Ba2Ag4SnGe3 [P-4m2] was studied in r²SCAN, where its Vzz(Ba) equals 2.89 ×10²¹ V/m², its asymmetry parameter of the electric field gradient at Ba equals 0.32, its Ba quadrupolar coupling constant CQ (absolute value) equals 16.5 MHz, its highest pure quadrupole resonance frequency of barium equals 8.39 MHz, its Vzz(Sn) equals -17.7 ×10²¹ V/m² and its asymmetry parameter of the electric field gradient at Sn equals 0.00.